crystal	functional	terrace barrier [eV]	descent barrier [eV]
Pd grown at 0.2 ML/s on Pd(100) held at 380 K	DFT-PBE	0.730	0.856